{"compound": "Cu2O3Sr", "space_group": "Pmmn", "method": "DFT-r2SCAN", "atomic volume [Å3/atom]": 13.3}